Simulation summary

HfZrO4 (space group Pc), vacancy of Hf, net spin 1 μB at charge -1 and 0 μB at charge -2
functional: HSE06 + one-dimensional multiphonon theory
remark: the host also self-traps holes; from an extrapolated curve; near or past the s-wave limit, so it only shows fast capture; such values missed their lab check badly, and real capture can be far faster
hole capture cross section by direct multiphonon emission at 300 K for the defect in charge state -2: 2.5e-14 cm²
hole capture cross section by direct multiphonon emission at 150 K for the defect in charge state -2: 3.5e-14 cm²
hole capture cross section by direct multiphonon emission at 450 K for the defect in charge state -2: 2.2e-14 cm²
hole trapping coefficient at 300 K via direct multiphonon emission, trap charge state -2 prior to capture: 1.8e-07 cm³/s
thermal activation energy of σ_p near 300 K, hole capture by the defect in charge state -2: -0.01 eV

P42/nmc-phase ZrO2 whose cation sites are 6.25% Tm and whose O sites are 1.56% vacant, the vacancies compensating the dopant, fully relaxed, single Zr30Tm2O63 SQS
functional: r²SCAN+rVV10
remark: this method missed its lab check
⟨ε^S⟩, static relative permittivity: 40.8
smallest principal value of ε_r^S (static): 20.6
intermediate principal static dielectric constant at constant strain: 50.4
largest principal static dielectric constant at fixed strain: 51.3

TiC (space group Fm-3m), P trapped at a vacancy of C, P next to 6 Ti
functional: r²SCAN+rVV10 on rescaled r²SCAN geometries
remark: not checked against measurements; the lowest interstitial has a host atom off its site, which may take a high barrier to reach; in the undisturbed crystal it would dissolve less, bind to vacancies more strongly and perhaps move faster
ZPE-uncorrected E_bind(P_i–vacancy) with attraction taken as positive: 4.10 eV
energy released when the vacancy captures an interstitial P atom (positive if exothermic, with r²SCAN zero-point correction): 4.10 eV

the aqueous cleavage of the In-As bond of In(OH)2(H2O)-AsH2 (a cluster model of InAs) by HF, 1 further explicit water, etchant at 1 mol/L, a path on which the metal first binds the new group
functional: ωB97M-V/SMD//B3LYP-D4
remark: this method missed its lab check; includes the metal's uptake of water; the metal may hold too few waters
G(reactant complex) − G(separated reactants) at 25 °C: -14.3 kJ/mol
Gibbs free energy of the first transition state (In-F bond formation and H transfer) relative to the separated reactants at 25 °C: 13.7 kJ/mol
free-energy difference at 25 °C (first intermediate, with the bond intact and a non-water entering group attached to the metal, minus separated reactants): -31.5 kJ/mol
G(TS2, 3 H transfers) − G(separated reactants) at 25 °C: 72.1 kJ/mol
free energy of intermediate 2, with the bond unbroken and a new non-aqua ligand on the metal centre, relative to the isolated reactants at 25 °C: 20.7 kJ/mol
free energy at 25 °C of the third activated complex (cleavage of the In-As bond) with the separated reactants taken as zero: 21.4 kJ/mol

gaseous ZnMe(SiH3), name: methyl(silyl)zinc
functional: binary-encounter-Bethe (BEB) theory on G0W0 levels//ωB97X-D3(BJ)
remark: this method missed its lab check
maximum total electron-impact ionization cross section: 11.1 Å²

Al(CH3)Cl2* → AlCl2* + CH3* on Rh(100)
functional: r²SCAN+rVV10//rev-vdW-DF2
remark: this method puts whole depositions too far uphill
reaction energy at infinite separation of the adsorbed species: -0.23 eV

In-Ga-Zn oxide (amorphous, 10:1:1 metal atomic ratio), In atom (with a share of the trapped electrons; neighbours O at 2.06, 2.16, 2.18 and 2.43 Å; nearest metal In at 2.85 Å; 2.09 Å from the defect) at an O vacancy holding one H (charge -1; as H on metal; the missing O was bonded to 3 In and 1 Zn; nearest metals In at 2.1 Å, In at 2.1 Å, Zn at 2.2 Å, In at 2.6 Å and Zn at 3.7 Å)
functional: LAK on r²SCAN geometries
remark: such values missed their lab check, which had only other elements; a learned potential made the glass; it may ionize in a larger cell; metals trap two of the electrons, and in HSE06 such forms are almost never as stable as charge +1
¹¹⁵In nuclear quadrupole coupling constant (C_Q): -230 MHz
quadrupolar asymmetry parameter η_Q: 0.54

tetragonal (P42/nmc) HfO2 with Sc on 12.5% of the cation sites and W on 6.25% of the cation sites, stress-free, one quasi-random Hf26Sc4W2O64 cell
functional: HSE06 on r²SCAN+rVV10 geometries
remark: the same calculation in r2SCAN+rVV10 missed its lab check; the tetragonal cell is distorted, and is tetragonal only on average
energy above the polar orthorhombic phase (Pca2_1): 20.6 meV per formula unit

monoclinic hafnium oxide (space group #14), indium atom occupying a hafnium lattice site complexed with lithium in an interstitial position, most favourable atomic arrangement for each defect charge
functional: HSE06 hybrid DFT
remark: not checked against measurements
(0/+1) donor level above the valence band: 0.33 eV
d(E_T − E_V)/dp, +1/0 level: -7 meV/GPa
pressure coefficient of the depth of the (+1/0) charge transition level below the conduction band edge: 7 meV/GPa

suspended 6-cation-layer-thick TiO2 membrane cut parallel to the (101) plane of anatase (I41/amd), (2×1) slab cell, clean, 2 Ga-for-Ti substitution and 1 V_O per 39 Å² surface unit cell, dopants in the surface cation plane
functional: LDA on r²SCAN+rVV10 geometries
remark: the same calculation in r2SCAN+rVV10 missed its lab check
E_seg(Ga) vs. slab center, negative means segregation is favored: -0.347 eV per Ga

bare RuAl(110), C atom (bonded to H, 2 C and Co, and to Ru of the surface) of intact adsorbed CoCp2, coverage 1.00 per nm²
functional: RPBE ΔSCF on r²SCAN+rVV10 geometries
remark: not checked against measurements; partly dissociated, with a bond stretched by over 18%; may be in another magnetic state; at best metastable, as a reacted form is lower
work-function-corrected C 1s binding energy shift vs. C with 4 bonded H neighbours in CH4 vapour (Φ of the adsorbate-free surface added): -2.06 eV

molybdenum (space group #229), unsupported 2.9-nm-thick nanosheet with (110) faces, made, 13 atomic layers thick, top surface covered by an ordered fluorine overlayer at 7.1 atoms nm⁻², T = 300 K, current ∥ [001]
functional: r2SCAN meta-GGA
remark: not checked against measurements
ballistic conductance per unit width at E − E_F = -0.2 eV: 38.0 G₀/nm
ballistic conductance per unit width at E − E_F = -0.1 eV: 39.2 G₀/nm
ballistic conductance per unit width at E − E_F = +0.1 eV: 39.0 G₀/nm
ballistic conductance per unit width at E − E_F = +0.2 eV: 40.0 G₀/nm